Calculated properties

Calculations on MnTiGeO5 in Pnnm with HSE06, on the structure from r²SCAN+U, of the electrons alone, at long wavelengths yield a birefringence of 0.195 and a refractive index of 2.026.
With HSE06, of the electrons alone, at long wavelengths, we obtain for BaZnBe2(BO3)2F2 in P-3 a birefringence of 0.059 and a refractive index of 1.672.
With HSEsol, of the electrons alone, at long wavelengths, we obtain for trigonal Au$_2$MgLu$_2$Se$_5$ in P3m1, #156 a birefringence of 0.272 and a refractive index of 2.349.
With r²SCAN, of the electrons alone, at long wavelengths, we obtain for rhombohedral Ti$_3$HfBa$_4$O$_{12}$ in R3m, #160 a birefringence of 0.048 and a refractive index of 2.228.
With HSE06, on the structure from r²SCAN, of the electrons alone, at long wavelengths, we obtain for Gd3LuGe4O14 in R-3m a birefringence of 0.000 and a refractive index of 2.005.
Calculations on trigonal Hf$_2$YCsO$_6$ in P$\bar{3}$1m, #162 with r²SCAN0, of the electrons alone, at long wavelengths yield a birefringence of 0.235 and a refractive index of 1.660.
Calculations on trigonal NbTaCaO$_6$ in P3, #143 with r²SCANh, of the electrons alone, at long wavelengths yield a birefringence of 0.339 and a refractive index of 1.973.
With r²SCANh, of the electrons alone, at long wavelengths, we obtain for Tl2CdTe2 in Ibam a birefringence of 0.035 and a refractive index of 3.085.
With r²SCANh, of the electrons alone, at long wavelengths, we obtain for tetragonal ordered Ge$_{0.75}$Si$_{0.25}$ in P$\bar{4}$m2, #115 a birefringence of 0.005 and a refractive index of 3.683.
Calculations on As2Te2S in R-3m with HSE06+D3, of the electrons alone, at long wavelengths yield a birefringence of 1.513 and a refractive index of 5.687.
Calculations on rhombohedral CdCa$_3$O$_4$ in R$\bar{3}$m, #166 with r²SCAN, of the electrons alone, at long wavelengths yield a birefringence of 0.027 and a refractive index of 1.967.
Calculations on tetragonal TaOBr$_3$ in P4$_2$/mnm, #136 with r²SCAN, of the electrons alone, at long wavelengths yield a birefringence of 0.142 and a refractive index of 2.027.
With r²SCAN, of the electrons alone, at long wavelengths, we obtain for Na2Sn2Br3Cl3 in R3 a birefringence of 0.023 and a refractive index of 1.904.
Calculations on monoclinic InTl$_3$Sb$_2$Te$_2$Se$_4$ in P2/m, #10 with r²SCAN, of the electrons alone, at long wavelengths yield a birefringence of 0.375 and a refractive index of 3.940.
With HSE06, on the structure from r²SCAN+U, of the electrons alone, at long wavelengths, we obtain for MgV2O4 in I41/a a birefringence of 0.059 and a refractive index of 2.039.
With r²SCAN, of the electrons alone, at long wavelengths, we obtain for rhombohedral NaIO$_3$ in R3c, #161 a birefringence of 0.089 and a refractive index of 1.833. In experiments on NaIO3 (orthorhombic, Pnma), the refractive index is 1.58 (at 589 nm, least principal value).